According to r2SCAN, ordered W0.25Mo0.75 (space group Fm-3m) has a shear modulus of 136 GPa and a Young's modulus of 352 GPa.
According to r2SCAN, Y2RuGe2 (space group C2/m) has a shear modulus of 59 GPa and a Young's modulus of 148 GPa.
At the r2SCAN level, beta-YF3 shows a shear modulus of 56 GPa and a Young's modulus of 145 GPa.
At the r2SCAN level, Sb2O3 (space group Pccn) shows a shear modulus of 25 GPa and a Young's modulus of 55 GPa.
According to r²SCAN+rVV10, LiBH3 (space group P21/c) has a shear modulus of 18 GPa and a Young's modulus of 45 GPa.
At the r²SCAN+U level, Fe2GeO4 (space group Fd-3m) shows a shear modulus of 65 GPa and a Young's modulus of 174 GPa.
At the r2SCAN level, Ta8CN7 (space group Fm-3m) shows a shear modulus of 135 GPa and a Young's modulus of 357 GPa.
According to r2SCAN, Mn2As (space group P4/nmm) has a shear modulus of 32 GPa and a Young's modulus of 83 GPa.